Computed values

Calculations on the etch step (*Ge)3GeH + HBr(g) → (*Ge)2GeHBr + *GeH (HBr breaking the Ge-Ge back bond) on Ge(111) with a monolayer of H (one on each outermost Ge atom) (1.25 nm² cell) with RPBE//r2SCAN+rVV10 (remark: not checked against measurements) yield an adsorption energy ΔE_ads of the unreacted species (more negative = more strongly bound) of 0.05 eV and a product energy minus the sum of the isolated reactant energies of 0.73 eV.
Calculations on the reaction O-H* + AlMe3 → O-AlMe2* + CH4 (first ligand exchange) on amorphous Ta₂O₅ with 4.7 OH/nm² (1.27 nm² cell) with RPBE//r2SCAN+rVV10 (remark: not checked against measurements; one patch of a glass that a learned potential made) yield an E_ads of the unreacted molecule (negative = bound) of -0.49 eV, a net reaction energy including product desorption, from separated reactants to separated products of -2.03 eV, a ΔE_rxn from the separated reactants to the separated products, at the most favourable site found of -2.56 eV, a reaction energy ΔE, separated reactants → adsorbed products (before desorption) of -1.93 eV and a desorption energy of the gas-phase product of -0.10 eV.
Calculations on the reaction GeH3(g) + H* → GeH4(g) (abstraction by a radical) at a surface Si atom on 2×1-reconstructed silicon (001) surface passivated with hydrogen (2.36 nm² cell) with r2SCAN+rVV10 (remark: not checked against measurements) yield a binding energy of the reactant to the surface (negative if bound) of -0.23 eV, a reaction energy after byproduct desorption, relative to the separated reactants of -0.24 eV, a ΔE (separated reactants → adsorbed products, before desorption) of -0.39 eV and an E_des of the gas-phase product of 0.16 eV.
Calculations on the reaction O-H* + SiH3(NiPr2) → O-SiH2(NiPr2)* + H2 (first ligand exchange) on α-cristobalite SiO₂(101) surface with 4.9 single silanol groups/nm² (1.63 nm² cell) with r2SCAN+rVV10 (remark: not checked against measurements) yield a binding energy of the reactant to the surface (negative if bound) of -0.87 eV, a reaction energy after byproduct desorption, relative to the separated reactants of -1.53 eV, an energy of the separated products relative to the separated reactants for the best site identified of -1.62 eV, a ΔE (separated reactants → adsorbed products, before desorption) of -1.60 eV and an E_des of the gas-phase product of 0.07 eV.
Calculations on the ligand transfer F* + Hhfac → hfac* + HF, which hands hfac to a top In atom (originally bonded to 6 F) on InF₃(01-12) (1.17 nm² cell) with HSE06-D3(BJ)//r2SCAN+rVV10 (remark: not checked against measurements) yield an adsorption energy E_ads prior to reaction, with negative values for exothermic adsorption of -0.80 eV, a reaction energy before product desorption, relative to the separated reactants of -0.52 eV and an energy of reaction from isolated reactants to desorbed products, with the surface in its most stable structure found of -0.34 eV.
Calculations on the etch step *Ir + *OH + HBr(g) → *Ir-Br + H2O(g) (HBr turning OH into H2O; once the site has reacted with 1 HBr) on Ir(111), with a quarter layer of O in fcc hollows (2×2) (1.02 nm² cell) with rev-vdW-DF2//r2SCAN+rVV10 (remark: not checked against measurements; the reference surface relaxed to a lower form) yield an adsorption energy E_ads prior to reaction, with negative values for exothermic adsorption of -0.69 eV, a reaction energy ΔE = E(separated products) − E(separated reactants) of -1.47 eV, a reaction energy before product desorption, relative to the separated reactants of -1.98 eV and a desorption energy of the volatile product of 0.51 eV.
Calculations on the reaction C2H2(g) → C2H2* (addition to dangling bonds; one C atom bonds to each site) at an atom of a step's edge and a top atom bonded to it (bare Si and bare C) on H-covered 4H-SiC(000-1) with bilayer steps, apart from the reacting sites (2.62 nm² cell) with RPBE//r2SCAN+rVV10 (remark: not checked against measurements) yield an E_ads of the unreacted molecule (negative = bound) of 0.11 eV and a reaction energy with the separated reactants as the zero of energy, to the product of -2.14 eV.
With HSE06-D3(BJ)//r2SCAN+rVV10, we obtain for the reaction C2H2(g) → C2H2* (addition to dangling bonds; one C atom bonds to the bare site) at a bare C atom on (111) surface of diamond covered with hydrogen except at the reaction site (a neighbouring C bears H, 0.88 nm² cell) (remark: not checked against measurements) an E_ads of the unreacted molecule (negative = bound) of -0.24 eV and a reaction energy with the separated reactants as the zero of energy, to the product of -1.11 eV.
Calculations on the reaction GeH4(g) → GeH3* + H* (dissociative adsorption) at the two atoms of one dimer (bare Ge and bare Ge) on 2×1 reconstruction of the clean Si(001) surface (2.36 nm² cell) with r2SCAN+rVV10 (remark: not checked against measurements) yield an E_ads of the unreacted molecule (negative = bound) of -0.45 eV and a reaction energy with the separated reactants as the zero of energy, to the product of -1.77 eV.
With RPBE//r2SCAN+rVV10, we obtain for the reaction AsH2C(CH3)3(g) + CH3* → AsHC(CH3)3* + CH4(g) (exchange with a surface group; the molecule's H atom bonds to the surface group's C atom, and the rest of the molecule stays on the surface) at a surface In atom on otherwise bare InP(001)-(2×4) with surface heterodimers (a neighbouring P bears H, 2.77 nm² cell) (remark: not checked against measurements) an E_ads of the unreacted molecule (negative = bound) of 0.07 eV, a net reaction energy including product desorption, from separated reactants to separated products of -0.49 eV, a reaction energy ΔE, separated reactants → adsorbed products (before desorption) of -0.42 eV and a desorption energy of the gas-phase product of -0.07 eV.
With RPBE//r2SCAN+rVV10, we obtain for the etch step CCl4(g) → CCl3 (on 2 Re) + Cl (on 3 Re), where the CCl3 is held only through its Cl, with no bond from its C to the surface (CCl4 breaking its C-Cl bond) on bare Re(0001) (1.05 nm² cell) (remark: not checked against measurements) an adsorption energy E_ads prior to reaction, with negative values for exothermic adsorption of 0.11 eV.
Calculations on the etch step COF2(g) → COF (on 1 O) + F (on 1 W) (COF2 breaking its C-F bond) on unmodified (001) face of monoclinic-phase WO₃ (1.08 nm² cell) with r2SCAN+rVV10 (remark: not checked against measurements) yield an adsorption energy E_ads prior to reaction, with negative values for exothermic adsorption of -0.81 eV and a reaction energy with the separated reactants as the zero of energy of -0.13 eV.